Within rev-vdW-DF2, SmBr2F [R3m] is found to have a formation energy of -2.7 eV/atom.
Within r²SCAN, ScPt5Te2 [I4/mmm] is found to have a formation energy of -0.8 eV/atom.
Within r²SCAN, Zr2Ge3 [Pmmn] is found to have a formation energy of -0.7 eV/atom.
Within HSEsol, LiTaO2 [P63/mmc] is found to have a formation energy of -2.6 eV/atom.
Zr2PO2 [P-3m1] was studied in r²SCAN, where its formation energy equals -2.6 eV/atom.
Within r²SCAN, La4Si4O13 [P-1] is found to have a formation energy of -3.4 eV/atom.
BaLa3W8Si8C4 [P4/mmm] was studied in r²SCAN, where its formation energy equals -0.3 eV/atom.
Sr2Hf3N5 [R-3m] was studied in r²SCAN, where its formation energy equals -1.7 eV/atom.
Within r2SCAN+rVV10, CsC8Te [Pmmm] is found to have a formation energy of -0.1 eV/atom.
Pd2IrO6 [P42/mnm] was studied in GGA-PBEsol, where its formation energy equals -0.6 eV/atom.
Ba4AgTa3O12 [R-3] was studied in r²SCAN, where its formation energy equals -3.0 eV/atom.
HfGeSb6Te12 [P3m1] was studied in r2SCAN+rVV10, where its formation energy equals -0.2 eV/atom.
Within r²SCAN, Bi2Mg4O9 [Pbcn] is found to have a formation energy of -2.0 eV/atom.
HfRh [Cmcm] was studied in r²SCAN, where its formation energy equals -0.9 eV/atom. As measured, HfRh (phase not stated) has a formation enthalpy of -191.6 kJ/mol (standard enthalpy, calorimetry at 1400 K, high-temperature mixing calorimetry).
Y2Ta3Ge4 [P41212] was studied in r²SCAN, where its formation energy equals -0.7 eV/atom.
Co7Si18 [R-3m] was studied in r²SCAN, where its formation energy equals -0.3 eV/atom.
BaH2S4 [P21] was studied in rev-vdW-DF2, where its formation energy equals -0.7 eV/atom.
Within r²SCAN, Hf10SnO21 [P-1] is found to have a formation energy of -3.6 eV/atom.
MgB2S4 [P42/m] was studied in r2SCAN+rVV10, where its formation energy equals -0.7 eV/atom.
Within HSE, BiInO3 [Pnma] is found to have a formation energy of -1.3 eV/atom.
Within r2SCAN+rVV10, MgZn2In4Al3SnSbN12 [P1] is found to have a formation energy of -0.6 eV/atom.
Within r²SCAN, Zn2SiS4 [C2221] is found to have a formation energy of -0.8 eV/atom.
Hf2Au4N [P-3m1] (no spin) was studied in r²SCAN, where its formation energy equals -0.7 eV/atom.
KNa2AuO2 [Ibam] was studied in r²SCAN, where its formation energy equals -1.2 eV/atom.